DFT results

Q: What does HSE06 ΔSCF on r²SCAN+rVV10 geometries give for a surface N atom (bonded to 2 H, O and Hf; donating an H bond to F; 0.2 Å above the adsorbate-free surface's top heavy atom) beside reacted ClF3 (split into ClF (with no bond to the surface) and 2 × F (on Hf)) on aminated monoclinic HfO2(001) (bridging NH2: 3.8 nm⁻², bridging OH: 3.8 nm⁻²) (adsorbed at a surface density of 0.95 × 10¹⁴ per cm²) (remark: its lab check passed, but had no case like this; the surface is metastable, as it has a lower form; other products may be lower; less sure, as electrons probably drifted into a level that the hole pulls down)?
A: The core-level N 1s binding energy (from the vacuum level of the adsorbate-free surface, calibrated to one measured line) is 405.83 eV.

Q: What does HSE06 ΔSCF on r²SCAN+rVV10 geometries give for an N atom (in C6H18N3Ti; bonded to 2 C and Ti, and to Al of the surface; one of 2 alike) of the adsorbed product of the step Ti(NMe2)4 → Ti(NMe2)3* + NMe2* on pristine AlN (10-10) facet (adsorbed at a surface density of 1.08 × 10¹⁴ per cm²) (remark: its lab check passed, but had no case like this; the product may have lower forms)?
A: The core-level N 1s binding energy (from the vacuum level of the adsorbate-free surface, calibrated to one measured line) is 403.53 eV and the core-level N 1s binding-energy shift (relative to the substrate's own line) is 2.41 eV.